DFT results

Within DFT-r2SCAN, Zn3(HPO4)(SeO3)2·H2O in P-1 is found to have a principal EFG component Vzz at the P site of 2.03 ×10²¹ V/m² and an EFG asymmetry parameter η at the P site of 0.58.
Within r2SCAN+rVV10, KCrP2Se4S3 in C2 is found to have an electron effective mass along the b axis of 1.7 m0, an electron effective mass in a direction tilted 16 degrees from the perpendicular to the ab plane of 14 m0 and a conduction-band effective mass at 16° from the a axis of 18 m0.
CsHI4 in P-1 was studied in r2SCAN+rVV10, where its energy above the convex hull equals 37 meV/atom, its cohesive energy (E_coh) equals 2.09 eV atom⁻¹, its density equals 4.18 g/cm3 and its ΔEf with SOC equals -0.595 eV atom⁻¹.
Within DFT-r2SCAN, MnRu3Al2 in Cmmm is found to have a wavelength of the reflectance dip of 520 nm and a R_min at the reflectivity dip of 44 %.
Within r2SCAN+rVV10, La3P2Te in Immm is found to have an ε′(633 nm) of 10 and an ε2 at 633 nm of 3.7.
Within DFT-HSE06, Cs4NaU3O12 in Im-3m is found to have a max abs(m) in O atomic spheres of 0.14 Bohr magnetons.
Within DFT-r2SCAN, TiTaVIr in Pmmm is found to have an average volume of titanium atoms by Bader partitioning of 10.0 Å³, an average volume of tantalum atoms by Bader partitioning of 15.6 Å³, an average volume of vanadium atoms by Bader partitioning of 12.7 Å³ and an average volume of iridium atoms by Bader partitioning of 22.7 Å³.
Within r2SCAN+rVV10, GaZr2Te4 in C2/m is found to have a band center ε_5s − EF of occupied Te states of -11.56 eV, a number of 5p electrons per tellurium atom in filled states of 4.4 and a band center ε_5p − EF of occupied Te states of -3.14 eV.
Mg3Pd2Cu in P4/mmm was studied in DFT-r2SCAN, where its imaginary dielectric function ε2 (interband only) at 3 eV equals 6.1 and its imaginary dielectric function ε2 (interband only) at 5 eV equals 3.9.
BaZn6Al2 in P4/mmm was studied in DFT-r2SCAN, where its average volume of barium atoms by Bader partitioning equals 26.1 Å³, its average volume of zinc atoms by Bader partitioning equals 18.0 Å³ and its average volume of aluminum atoms by Bader partitioning equals 17.5 Å³.
Within DFT-HSE06, LaAgZnF6 in P4_2nm is found to have a theoretical band gap of 4.65 eV.
Within DFT-r2SCAN, ScCoCuSi2 in I-4m2 is found to have a local magnetic moment on Sc of 0.07 Bohr magnetons, a local magnetic moment on Co of 1.17 Bohr magnetons and a local magnetic moment on Cu of 0.08 Bohr magnetons.
Within r2SCAN+rVV10, Ba4Ge3S9Cl2 in P6_3 is found to have a mn* parallel to the (001) plane of 1.7 m0 and an effective electron mass in the c direction of 0.46 m0.
Ce2TeS2 in P-3m1 was studied in r2SCAN+rVV10, where its Ce-site μ_spin magnitude (incl. SOC) equals 0.98 Bohr magnetons.
BaAl2Se4 in Cccm was studied in r2SCAN+rVV10 shifted to the HSE06 gap, where its long-wavelength limit of the optical refractive index n∞ equals 2.22, its high-frequency dielectric constant ε∞ equals 4.91, its optical constant n at 589 nm equals 2.30, its birefringence in the long-wavelength limit equals 0.070, its optical birefringence at 589 nm equals 0.080 and its constringence equals 20.
Within DFT-r2SCAN, NaCu6InO8 in Pm-3 is found to have an average spin moment per Cu atom including induced moments of 0.73 Bohr magnetons.
BaRh2Zn3 in P6/mmm was studied in DFT-r2SCAN, where its plasma energy ħω_p equals 3.03 eV, its Fermi velocity vF (rms) equals 5.26 ×10⁵ m/s, its interconnect figure of merit ρλ equals 30.1 ×10⁻¹⁶ Ω m², its ωp,min equals 2.80 eV, its plasma frequency along the direction where it is highest equals 3.43 eV and its product of resistivity and electron mean free path along the most favourable axis equals 24.4 ×10⁻¹⁶ Ω m².
AlTi3S6 in P-1 was studied in DFT-r2SCAN, where its average Al Bader charge equals 2.37 e, its average Ti Bader charge equals 1.71 e and its average S Bader charge equals -1.25 e.
Within DFT-r2SCAN, Sn2B2O5 in P1 is found to have a stiffness coefficient c45 of -8.7 GPa, a stiffness coefficient c46 of 14.2 GPa and a stiffness coefficient c56 of 2.6 GPa.
AgC12N2H8Cl in C2 was studied in r2SCAN+rVV10, where its bulk elastic modulus equals 18 GPa.
Mg2Ag6In in P42/mnm was studied in DFT-r2SCAN, where its ratio of absorption cross-section to particle volume for a small sphere suspended in water at wavelengths of 400 to 700 nm equals 18 μm²/μm³ and its ratio of absorption cross-section to particle volume for a small sphere suspended in water at wavelengths of 700 to 1350 nm equals 1.9 μm²/μm³.
Within DFT-r2SCAN, Ba2Au3SnGe4 in P-4m2 is found to have an ε′(633 nm) of 0.27 and an ε2 at 633 nm of 21.
Within DFT-r2SCAN, Ti6CuSn2 in P-62m is found to have a principal EFG component Vzz at the Cu site of 4.25 ×10²¹ V/m², an EFG asymmetry parameter η at the Cu site of 0.00, an unsigned quadrupole coupling constant (QCC) of Cu of 22.6 MHz, a max. NQR freq. (Cu) of 11.3 MHz, a principal EFG component Vzz at the Sn site of 16.7 ×10²¹ V/m² and an EFG asymmetry parameter η at the Sn site of 0.00.
Within DFT-r2SCAN, MgAgSn in I4/mmm is found to have an average Mg Bader charge of 1.54 e, an average Ag Bader charge of -0.90 e and an average Sn Bader charge of -0.64 e.
YbSn in P4/mmm was studied in DFT-r2SCAN, where its shear modulus G equals 29.7 GPa, its Young's modulus of elasticity equals 74.7 GPa, its Poisson ratio (ν) equals 0.26, its density equals 9.18 g/cm3, its incompressibility K equals 50.8 GPa and its universal anisotropy factor AU equals 0.09.
Cu3WSe4 in P-43m was studied in DFT-r2SCAN, where its partial DOS of Cu 3d states at EF per eV and Cu atom equals 0.20, its partial DOS of W 5d states at EF per eV and W atom equals 2.05 and its partial DOS of Se 4p states at EF per eV and Se atom equals 0.36.
Within DFT-r2SCAN, Pd8AuGa2 in C2/m is found to have an imaginary dielectric function ε2 (interband only) at 3 eV of 10 and an imaginary dielectric function ε2 (interband only) at 5 eV of 5.4.
Y2CrMnSi2C in Cm was studied in DFT-r2SCAN, where its nearest-neighbour Cr–C distance equals 1.90 Å, its nearest-neighbour Mn–C distance equals 1.93 Å, its nearest-neighbour Mn–Si distance equals 2.43 Å, its nearest-neighbour Cr–Si distance equals 2.44 Å and its nearest-neighbour Y–C distance equals 2.55 Å.
Within r2SCAN+rVV10, Cs2Hg3Br8 in Cm is found to have an average Cs Bader charge of 0.86 e, an average Hg Bader charge of 0.66 e and an average Br Bader charge of -0.46 e.
Within DFT-r2SCAN, Sr2CaGa2Ge2 in Immm is found to have an E_form of -0.67 eV atom⁻¹.
NiCu4Zn5 in P4/mmm was studied in DFT-r2SCAN, where its partial DOS of Ni 3d states at EF per eV and Ni atom equals 0.80, its partial DOS of Cu 3d states at EF per eV and Cu atom equals 0.069 and its partial DOS of Zn 3d states at EF per eV and Zn atom equals 0.008.
Within r2SCAN+SOC, WFe4Rh in F-43m is found to have a spin-only magnetisation of 1.43 T.